PBEsol run on MoNi2W5 (space group P-4m2) finished: K_0 = 294 GPa
HSE06 run on Ru9Sb8Zn7 (space group Fm-3m), In_{Zn} (8-fold site), substituted fraction x = 1/7 finished: substitution energy E_sub = 0.87 eV
r2SCAN run on Ag3AuCd2O8 (space group P-1) finished: V/N = 12.5 Å³/atom
r2SCAN run on Ir2Nb2V3Zr (space group C2) finished: DOS near E_F (about ±0.4 eV) = 0.744 states/eV per atom, mixing energy relative to ZrNb5Ir2 and ZrV5Ir2 in the P-4m2 structure = 17.26 meV/atom
HSE12s run on Bi4La8SbTe3 (space group R-3m) finished: DOS near E_F (about ±0.4 eV) = 0.329 states/eV per atom
OFR2 run on gallium monophosphide (GaP), Pt_{Ga}, substituted fraction x = 1/27 (remark: doubtful) finished: total spin magnetic moment of the cell = 0.248 μ_B, highest spin moment of any atom = 0.064 μ_B
r2SCAN run on Ni2SbSc(10-10) surface (space group P63/mmc), 10.9 Å slab finished: avg. NN distance r_NN = 2.497 Å, height difference between the highest and lowest nuclei in the film = 9.215 Å, minimum distance between any two atoms = 2.346 Å
MVS run on Nb2Si(100) surface (space group I4/mcm), 6.1 Å slab finished: DOS near E_F (about ±0.2 eV) = 1.406 states/eV per atom
WC run on AsGaInN (space group P3m1) finished: calculated bandgap = 0.00 eV
GAM run on Si3Sn (space group Pm), neutral Va_{Sn} (site 1 of 3), 24-atom cell, Si-rich growth conditions (remark: doubtful: it includes the strain energy of another functional's geometry) finished: defect formation energy = 1.10 eV
vdW-DF2 run on AlAsIn2N2 (space group Imm2), neutral F_{i}, 30-atom host supercell finished: DOS near E_F (about ±0.4 eV) = 0.092 states/eV per atom
r²SCAN+SOC run on Ta3Mo3C4 (space group P4mm), (110) surface, 8.8 Å film (remark: doubtful: it includes the strain energy of another functional's geometry) finished: surface energy γ = 1.73 J/m^2
HSE06 run on HfPd9Sn2 (space group P4/mmm), neutral Va_{Pd} (site 3 of 4), 24-atom host supercell finished: DOS near E_F (about ±0.4 eV) = 0.197 states/eV per atom
MS0 run on Nb2AlC MAX phase (space group P63/mmc) finished: V/N = 14.5 Å³/atom
vdW-DF-cx run on AlAuTiZn (space group P2/m) finished: DOS near E_F (about ±0.4 eV) = 0.612 states/eV per atom
r2SCAN run on F3FeIn (space group Pm-3m), Pb_{In}, substituted fraction x = 1/8 finished: spin polarisation of the electronic states near the Fermi level = -98.36 %, total spin magnetic moment of the cell = 31 μ_B, highest spin moment of any atom = 3.519 μ_B
r2SCAN run on Cd6HgS4Se3 (space group R3m), neutral Hg_{S} (site 1 of 4), 42-atom host supercell (remark: doubtful) finished: total spin magnetic moment of the cell = 0.222 μ_B, highest spin moment of any atom = 0.027 μ_B
r²SCAN+rVV10 run on Br12GePb4Sn (space group C2/m) finished: average distance from Sn to its 6 nearest neighbors = 3.007 Å, average distance from Ge to its 6 nearest neighbors = 2.857 Å
MS-B86bl run on AuCuIn(100) surface (space group I4mm), 8.5 Å slab finished: work function φ = 4.13 eV
PBEsol run on AgHf2Nb(110) surface (space group P4/mmm), 4.8 Å slab finished: surface energy γ = 1.89 J/m^2
r2SCAN run on AuCuSi2Y, (100)-oriented slab, around 10 angstroms thick, outermost gold swapped out for silver finished: calculated bandgap = 0.00 eV
GAM run on NbPtS2SeTe (space group P1) finished: DOS near E_F (about ±0.4 eV) = 0.500 states/eV per atom
PBEsol run on Heusler MnCo2Si (space group Fm-3m) finished: DOS near E_F (about ±0.4 eV) = 0.380 states/eV per atom, spin polarisation of the electronic states near the Fermi level = 62.38 %, highest spin moment of any atom = 2.912 μ_B; vs lab value: ordered moment = 3.6 μB (L21, for Mn)
PBEsol run on RbNa2SbO4 (space group I-42m), (100) surface, 8.9 Å film finished: EA = 3.80 eV
r²SCAN+D3(BJ) run on AgGaSe4Zn2 (space group Fmm2) finished: m_e* = 0.11 m_e
BEEF-vdW run on Pb3Th5 (space group P63/mcm), Y_{Th} (8-fold site), substituted fraction x = 1/20 finished: DOS near E_F (about ±0.4 eV) = 1.075 states/eV per atom
r²SCAN+SOC run on Ba3Hg10In (space group C2/m), neutral Va_{Ba} (18-fold site), 28-atom supercell, referenced to the pure elements (remark: doubtful: it includes the strain energy of another functional's geometry) finished: defect formation energy = 2.74 eV
HSE06 run on Cd3HgSeTe3 (space group P3m1), Sb_{Te} (next to 4 Cd), substituted fraction x = 1/12 finished: calculated maximum gap around the Fermi energy = 0.511 eV, calculated occupied-unoccupied gap = 0.000 eV
MACE-MPA-0 (machine-learned potential) run on Al3BaZn (space group I-4m2) finished: V/N = 23.4 Å³/atom
LAK run on plattnerite (plumbic oxide), Cl_{O}, substituted fraction x = 1/16 finished: calculated occupied-unoccupied gap = 0.000 eV
r²SCAN+D4+SOC run on AuSbYb (space group P63mc) (remark: doubtful: the average over energy may be far from the value at the Fermi level itself, and can even change the other way) finished: DOS near E_F (about ±0.2 eV) = 1.557 states/eV per atom
HSE06 run on MgLa3Al2 (space group P4/mmm), (110) surface, 10.6 Å film finished: calculated bandgap = 0.00 eV